DFT results

Q: What does DFT (PBEsol) give for tetragonal K2BaPtO4 (I-4m2, #119) ((001) biaxial strain, ε = +2%)?
A: The n(193 nm) is 2.411 and the k (193 nm) is 1.151.

Q: What does DFT (PBEsol) give for orthorhombic Sc2Pt3Pd3 (Pmmm, #47) (remark: doubtful: two programs disagree under PBEsol)?
A: The n(193 nm) is 1.132.

Task: estimate the DFT (PBEsol) result for orthorhombic Pb2SnHf3O9 (Cmmm, #65) (remark: doubtful: two programs disagree under PBEsol).
Answer: n(193 nm) 2.134

Task: estimate the DFT (PBEsol) result for trigonal Fe2Rh3Ge (P-3m1, #164).
Answer: n(193 nm) 1.405